First-principles data

We ran RPBE on rescaled r2SCAN geometries on interstitial O in MoSi2 (I4/mmm) (under 1 bar of O2, if no compound forms) (remark: not checked against measurements) and found that its log₁₀ c_eq (dissolved O atoms per host atom, T = 100 °C) is -24.6, its log₁₀ c_eq (dissolved O atoms per host atom, T = 400 °C) is -15.8 and its log₁₀ c_eq (dissolved O atoms per host atom, T = 800 °C) is -11.6.
When interstitial O in Nb4N3 (I4/mmm) (O takes a site of N and pushes that atom out, under 1 bar of O2, if no compound forms) is calculated with r2SCAN+rVV10 on rescaled r2SCAN geometries (remark: not checked against measurements; the lowest interstitial has a host atom off its site, which may take a high barrier to reach; in the undisturbed crystal it would dissolve less, bind to vacancies more strongly and perhaps move faster; beyond the dilute limit, so only a formal value), the log₁₀ c_eq (dissolved O atoms per host atom, T = 100 °C) is 32.9, the log₁₀ c_eq (dissolved O atoms per host atom, T = 400 °C) is 16.3 and the log₁₀ c_eq (dissolved O atoms per host atom, T = 800 °C) is 8.6.
We ran r2SCAN+rVV10 on rescaled r2SCAN geometries on the O interstitial (Oᵢ) in TiC (No. 225) (O takes a site of C and pushes that atom out, under 1 bar of O2, if no compound forms) (remark: not checked against measurements; beyond the dilute limit, so only a formal value) and found that its log₁₀ c_eq (dissolved O atoms per host atom, T = 100 °C) is 12.2, its log₁₀ c_eq (dissolved O atoms per host atom, T = 400 °C) is 5.0 and its log₁₀ c_eq (dissolved O atoms per host atom, T = 800 °C) is 1.7.